Calculated properties

DFT-PBE run on K₂Na₅AgSe₄ [No. 8] (remark: doubtful: the cell and its end members may not have kept one structure) finished: excess enthalpy over a mechanical mixture of C2/m KAg₃Se₂ and C2/m KNa₃Se₂ = -29.00 meV/atom